Computed values

| Compound | Symmetry | Functional | Remark | Mixing energy relative to Ag2TeS3 and Ag2SeS3 in the Cc structure [meV atom⁻¹] |
|---|---|---|---|---|
| triclinic Ag4TeSeS6 | P1 | TPSS | doubtful: it includes the strain energy of another functional's geometry | 2.016 |